Simulation summary

crystal  case  functional  remark  result
OH-terminated amorphous SiO2 (4.1 OH nm⁻²)  reaction O-H* + Hf(NMe2)4 → O-Hf(NMe2)3* + HNMe2 (Hf(NMe2)4 = tetrakis(dimethylamido)hafnium) at a full inhibitor layer of octylphosphonic acid (bound by OctPO3H2 + OH* → PC8H18O3* + H2O; 4.1 per nm²), less one molecule per cell,, 1.45 nm² cell  rev-vdW-DF2//r²SCAN+rVV10  not checked against measurements; an unconfirmed saddle; one patch of a glass that a learned potential made; the reference layer relaxed to a lower form; the slab has a lower form  transition-state level, with the zero of energy at the separated reactants 0.75 eV; energy barrier with respect to the adsorbed state 1.46 eV
OH-terminated amorphous HfO2 (6.7 OH nm⁻²)  HfCl4 adsorbed on a full inhibitor layer of methanethiol (bound by MeSH + OH* → CH3S* + H2O; 3.3 per nm²), less one molecule per cell,, 1.19 nm² cell  rev-vdW-DF2//r²SCAN+rVV10  not checked against measurements; one patch of a glass that a learned potential made  molecular ΔE_ads (negative for binding) -1.25 eV
bare TiN(100)  reaction [C8H17S]* + Ru(tmm)(CO)3 → [C8H17S]Ru(tmm)(CO)2* + CO (Ru(tmm)(CO)3 = tricarbonyl(trimethylenemethane)ruthenium) at a full inhibitor layer of 1-octanethiol (bound by OctSH → C8H17S* + ½ H2; 5.6 per nm²), less one molecule per cell,, 1.78 nm² cell, gas at 10 Pa  transition-state theory on optB88-vdW//r²SCAN+rVV10  not checked against measurements; from a constrained structure, not a true saddle; its electronic state is in doubt; the reference layer relaxed to a lower form; with estimated vibrations  activation energy of the reaction from the adsorbed state, from the local Arrhenius slope at 250 °C 3.35 eV; common logarithm of the forward reaction rate coefficient (per second, from the adsorbed state) at 250 °C -21.0
bare (110) face of tungsten  tetrakis(dimethylamido)hafnium adsorbed on a full inhibitor layer of aniline (bound by aniline → C6H6N* + ½ H2; 2.7 per nm²), 1.48 nm² cell, gas at 10 Pa  transition-state theory on rev-vdW-DF2//r²SCAN+rVV10  not checked against measurements; with estimated vibrations  log10(θ) at adsorption-desorption equilibrium for the intact molecule, 250 °C, reactions ignored -8.2